Computed values

[r2SCAN+rVV10] W(110) on Al2SiO5(001) (andalusite structure): separation between the metal and substrate slabs = 2.10 Å
[r2SCAN+rVV10] Ir(111)/Ti-terminated 211 MAX-structured Ti2AlN(0001) stack: separation between the metal and substrate slabs = 2.22 Å